Calculated properties

Compound & Symmetry & Case & Theory & Result \\
\hline
hexagonal Er₃NiAl₃Ge₂ & P6̄2m, no. 189 & - & DFT-r2SCAN & elastic shear modulus 68 GPa; modulus of elasticity 167 GPa \\
Cs4Fe2O5 & C2/c & (11-1) surface & DFT-r2SCAN & surface formation energy 0.19 J/m² \\
monoclinic BN₄S₄F₃ & P2₁/c, no. 14 & - & r²SCAN+rVV10 & ρ_calc 2.27 g/cc; energy relative to competing phases 334 meV/atom; cohesive energy 4.06 eV per atom \\
YAlSe3 & Pm & - & rev-vdW-DF2 & magnetization M 0.00 Bohr magnetons per atom \\
B2 FeCo & Pm3̄m, no. 221 & - & r²SCAN+rVV10 & E_form -0.22 eV per atom \\
rhombohedral Y₃VCo₈ & R3̄m, no. 166 & - & DFT-r2SCAN & ρ_calc 7.32 g/cc; energy relative to competing phases 110 meV/atom; cohesive energy 4.60 eV per atom; electronic density of states at the Fermi level N(E_F) 0.97 per eV per atom \\
orthorhombic MgCoGa₂(010) surface & Cmcm, no. 63 & no spin & DFT-r2SCAN & surface formation energy 0.99 J/m² \\
orthorhombic FeScO₃(100) surface & Pnma, no. 62 & on: anion & DFT-r2SCAN & adsorption energy of atomic hydrogen on a surface anion -0.59 eV \\
monoclinic Bi₃InTa₄O₁₆ & P2, no. 3 & - & r²SCAN+rVV10 & ρ_calc 8.98 g/cc; energy relative to competing phases 54 meV/atom; cohesive energy 6.15 eV per atom \\
rhombohedral CdIn₄Sb₄S & R3m, no. 160 & - & r²SCAN+rVV10 & average volume per atom 32.9 Å³/atom \\
monoclinic Cu₂ZnGeTe₂S₂ & C2, no. 5 & - & DFT-HSE06 & calculated smallest direct gap 1.03 eV; calculated E_g (with SOC) 0.92 eV \\
tetragonal Hf₃Tc₂Pd & P4/mmm, no. 123 & - & DFT-r2SCAN & compression modulus 182 GPa \\
monoclinic Cu₂Al₂TeSe₃ & C2, no. 5 & - & r²SCANh & calculated smallest direct gap 2.08 eV; calculated E_g (with SOC) 2.02 eV; ρ_calc 4.93 g/cc; energy relative to competing phases 16 meV/atom \\
Zn2V3O8 & P63mc & - & r²SCAN+U & compression modulus 163 GPa \\
rhombohedral Hf₃Ru₄In & R3̄m, no. 166 & - & DFT-r2SCAN & magnetization M 0.00 Bohr magnetons per atom \\
tetragonal ScIn₂₃Al₈P₃₂ & P4̄2m, no. 111 & - & r²SCANh & magnetization M 0.00 Bohr magnetons per atom \\